{"compound": "Fe5Sn", "space_group": "P-3m1", "method": "PBEsol+DMFT", "calculated E_gap [eV]": 0.00}
{"compound": "beryllium diphosphide", "space_group": "#92", "method": "MS2", "calculated E_gap [eV]": 1.76}
{"compound": "FeCoPt2Ni3", "space_group": "#10", "method": "hybrid DFT (HSE06)", "calculated E_gap [eV]": 0.00}
{"compound": "RhAgTe4", "space_group": "#10", "system": "(100) slab, film 5.1 angstroms in thickness", "method": "hybrid DFT (HSE06)", "calculated E_gap [eV]": 0.00}
{"compound": "ordered Ta2NbMo0.5W0.5Co2", "space_group": "#38", "method": "hybrid DFT (HSE06)", "calculated E_gap [eV]": 0.00}
{"compound": "SrPb2O2BrCl", "space_group": "#2", "method": "TASK", "calculated E_gap [eV]": 3.83}
{"compound": "ordered PtS0.25SeTe0.75", "space_group": "#6", "method": "HISS", "calculated E_gap [eV]": 0.00}
{"compound": "InGa2P2Sb", "space_group": "#44", "system": "(010) slab, film 6.2 angstroms in thickness", "method": "hybrid DFT (HSE06)", "calculated E_gap [eV]": 0.00}